Computed values

V3CoBaO8 [R-3m] / PBE+U / unit-cell edge length a: 5.936 angstrom / c-axis length: 19.39 angstrom
titania [Pca2_1], with the lattice vectors of HfO2 / r²SCAN / average nearest-neighbor distance: 1.938 angstrom / average distance from the Ti site to its 7 nearest neighbors: 2.154 angstrom
ordered Ge0.5SiSn0.5C [P3m1] / PET-OMat-S (machine-learned potential) / mean atomic volume: 15.8 Å^3/atom
rock-salt HgTe [Fm-3m] / PET-OMAD-S (machine-learned potential) / longitudinal wave speed cL in a polycrystal: 2.637 km/s / aggregate shear-wave velocity VS: 1.272 km/s / Debye temperature from elastic constants: 141.9 K [experiment: HgTe (F-43m): longitudinal speed of sound 2.76 km/s (298 K), Debye temperature 141.5 K]
ordered In0.5Al0.5P [P3m1] / TASK / electron effective mass m*: 0.41 m_e
Ba8As4OH2 [I4/mmm], -0.5% [001] uniaxial strain / GGA-PBEsol / average transverse strain: 0.099 %
Ir3Ru4 [P3m1], +1.5% [11-20] uniaxial strain / LDA / DOS near EF (about ±0.4 eV): 0.884 states/eV per atom
CdHgSeTe [P3m1] / PET-OMat-S (machine-learned potential) / wavenumber of the lowest-lying optical phonon at the Brillouin zone centre (negative if imaginary): 27.72 cm-1
ordered In0.75Ga0.25N [P3m1], +1.6% strain along the [0001] axis, no transverse cell relaxation / PET-OMat-S (machine-learned potential) / strain energy per atom: 2.793 meV atom⁻¹ / axial stress under uniaxial loading (tensile positive): 3.745 GPa
CuNiBC [Amm2] / PET-OMat-S (machine-learned potential) (remark: without LO-TO splitting) / top zone-centre optical mode: 1135 cm-1
NbSbBr [P3m1], +1% (0001) biaxial strain / AM05 / calculated energy gap: 0.00 eV
BiCa6SiN2 [Fm-3m] / r2SCAN+SOC / DOS near EF (about ±0.2 eV): 0.509 states/eV per atom